Simulation summary

tetragonal CaMn<sub>2</sub>F<sub>6</sub> (space group P4<sub>2</sub>/mnm); HSE06; calculated least direct gap 5.47 eV
monoclinic K<sub>3</sub>Na<sub>2</sub>IrO<sub>6</sub> (space group C2/m); HSE06; calculated least direct gap 0.98 eV
Cs3CeF6 (space group Fm-3m); GW (G0W0@r2SCAN); calculated least direct gap 2.67 eV; distance between the two spins' valence tops 5.88 eV; distance between the two spins' conduction bottoms 0.00 eV; quasiparticle weight at valence top 0.73; quasiparticle weight at conduction bottom 0.89
triclinic K<sub>2</sub>Co<sub>2</sub>PaO<sub>6</sub> (space group P1); r2SCAN+U; calculated least direct gap 1.85 eV; calculated band gap with spin-orbit coupling 1.39 eV
cubic Cm<sub>2</sub>Sn<sub>2</sub>O<sub>7</sub> (space group Fd-3m); HSE06; calculated least direct gap 3.74 eV; calculated band gap with spin-orbit coupling 3.17 eV
monoclinic Li<sub>2</sub>AgYBr<sub>6</sub> (space group C2); HSE06; calculated least direct gap 4.89 eV; calculated band gap with spin-orbit coupling 4.71 eV
triclinic Cr<sub>2</sub>Ti<sub>4</sub>O<sub>11</sub> (space group P-1); HSE06; calculated least direct gap 2.88 eV
NaHgNpCl6 (space group P312); HSE06; calculated least direct gap 1.07 eV
monoclinic CsTlCdBr<sub>4</sub> (space group P2<sub>1</sub>/m); HSE06; calculated least direct gap 4.40 eV; calculated band gap with spin-orbit coupling 4.05 eV; calculated least direct gap with spin-orbit coupling 4.05 eV
tetragonal Hf<sub>2</sub>FePdSb<sub>2</sub> (space group I-42d); HSE06; calculated least direct gap 1.45 eV; calculated band gap with spin-orbit coupling 1.20 eV; calculated least direct gap with spin-orbit coupling 1.44 eV
rhombohedral Ba<sub>2</sub>NBr (space group R3m); r2SCAN+rVV10; calculated least direct gap 1.58 eV
triclinic Tl<sub>3</sub>Fe<sub>2</sub>Br<sub>8</sub> (space group P1); r2SCAN+U+rVV10; calculated least direct gap 1.19 eV; calculated band gap with spin-orbit coupling 1.17 eV
monoclinic Nb<sub>3</sub>O<sub>5</sub> (space group Cc); HSE06; calculated least direct gap 0.81 eV
monoclinic Sr<sub>2</sub>ZnBiAs (space group P2<sub>1</sub>/m); HSE06; calculated least direct gap 0.65 eV; calculated band gap with spin-orbit coupling 0.47 eV; calculated least direct gap with spin-orbit coupling 0.47 eV
tetragonal CsTbTe<sub>4</sub> (space group P4/nbm); r2SCAN+rVV10 (remark: 4f levels left out); calculated least direct gap 1.07 eV; calculated band gap with spin-orbit coupling 0.31 eV; calculated least direct gap with spin-orbit coupling 1.02 eV
NaLiScF5 (space group C2/c); HSE06; calculated least direct gap 9.13 eV; calculated band gap with spin-orbit coupling 9.13 eV